Calculated properties

Q: What does DFT (r2SCAN) give for an O atom (bonded to 2 In and 1 Zn; 3.65 Å from the defect) at an O vacancy holding one H (charge -1; as H on metal; the missing O was bonded to 3 In and 1 Zn; nearest metals Zn at 1.7 Å, In at 1.9 Å, In at 2.0 Å, In at 2.4 Å and Ga at 3.7 Å) in amorphous phase of In-Ga-Zn-O with 2:1:1 cation stoichiometry (remark: such values missed their lab check; a learned potential made the glass; it may ionize in a larger cell; metals trap two of the electrons, and in HSE06 such forms are almost never as stable as charge +1)?
A: The quadrupole coupling C_Q of ¹⁷O is 4.66 MHz and the field-gradient asymmetry η is 0.29.